## SrYCo₄C₄ in F222, #22
PBEsol results
volume per atom: 11.3 Å3/atom

## PbMnI₄ in R-3m, #166, +0.5% biaxial strain parallel to (0001)
PET-OMat-S+D3(BJ) (machine-learned potential) results
E_strained − E_unstrained: 0.245 meV per atom
average of the two in-plane principal stresses (tension taken as positive): 0.213 GPa

## CoNb3S6 in P6322, +1.5% biaxial strain in the (0001) plane
GFN1-xTB (tight binding) results
volume per atom: 15.5 Å3/atom

## tetragonal perovskite lead titanate, uniaxial strain ∥ [110]: +1.6%, transverse dimensions constant
PBEsol results
calculated E_g^dir: 2.157 eV